Calculated properties

When a (102)-oriented InMg₂CuS₄ surface (I4̄2m) is calculated with r²SCAN, the non-dissociative CH₄ adsorption energy with the r2SCAN functional is -0.24 eV.
When the (311) surface of Zr4Re2N (Fd-3m) is calculated with r²SCAN, the surface energy per unit area is 2.3 J/m2.
When TaVO4 (I41md) (start: HSE06) is calculated with G0W0 from HSE06, the QP energy gap Eg from HSE06-based G0W0 is 2.96 eV, the spin-conserving Eg^dir (G0W0/HSE06) is 3.01 eV, the energy separation between spin-up and spin-down conduction band minima from one-shot GW on HSE06 is 0.28 eV and the exchange splitting of the valence band maximum from G0W0 on top of HSE06 is 1.93 eV.
We ran r2SCAN+rVV10, against HSE06's band edges on arsenic substituting for silicon in CdI2-type SiS₂ and found that its donor ionization energy is 1.27 eV, its acceptor energy level EA measured from the top of the valence band is 1.36 eV and its ionisation energy of the defect's deepest level with respect to the closer band edge is 0.95 eV.